Simulation summary

We ran DFT-PBEsol on intermetallic Ti₅W₄ in P-3m1, trigonal and found that its N(E) within ~0.2 eV of EF is 1.406 states/eV per atom. We ran rVV10 on Zr₂SiC in P6₃/mmc, hexagonal (with the lattice vectors of Nb₂SiC) and found that its N(E) within ~0.2 eV of EF is 0.384 states/eV per atom. We ran WC on MgScZr in I4mm and found that its N(E) within ~0.2 eV of EF is 0.790 states/eV per atom and its average vF is 2.824 10⁵ m/s. When the magnesium iridium zinc oxide MgIrZn₂O₆ in R3, rhombohedral is calculated with MS1, the N(E) within ~0.2 eV of EF is 0.630 states/eV per atom.